DFT (r2SCAN) run on TiC (titanium carbide) (space group Fm-3m), N in an interstitial position, another low-energy configuration, substitutional N on the C sublattice with the ejected C left off-lattice, N with 6 Ti and 1 C neighbors and 0.17 Å from the closest C site of the perfect crystal (remark: rough, from a coarse k-mesh) finished: Ω_rel = 5.7 Å³
hybrid DFT (HSE06) run on hexagonal gallium nitride, Zn–Zn defect pair (Zn_Ga–Zn_Ga), most stable configuration of each charge state (remark: not checked against measurements) finished: relaxation volume ΔV_rel of the 0 charge state = 3.4 Å³, biaxial strain coefficient of the formation energy, (001) plane, tensile strain positive, charge state q = 0 = 3 meV/%, strain derivative of the defect formation energy for uniaxial stress along [100] (tensile strain positive), charge state 0, minimum over defect orientations = -2 meV/%, strain derivative of the defect formation energy for uniaxial stress along [100] (tensile strain positive), charge state 0, maximum over defect orientations = 6 meV/%